Computed values

cesium silver bismuth chloride double perovskite (space group Fm-3m, no. 225) (under biaxial strain of -2.25% in the (001) plane) was studied in r2SCAN, where its calculated minimum direct band gap equals 3.071 eV.

Within r²SCAN0, Li6PO5F (space group F-43m) is found to have a calculated minimum direct band gap of 8.423 eV and a median optical excitation energy of 15.09 eV.

Within HSE06, In2Si2O7 (indium disilicate) (space group Fd-3m, no. 227) (shear strain of +3.6% between the [001] and [110] directions) is found to have a calculated minimum direct band gap of 4.318 eV, an energy relative to the unstrained structure of 3.364 meV/atom and a shear stress τ of 3.155 GPa.

Within HSE06, ordered Mg0.2Cd0.8S0.2Te0.8 (space group I-4m2, no. 119) (in the MgHg4STe4 lattice) is found to have a calculated minimum direct band gap of 1.810 eV.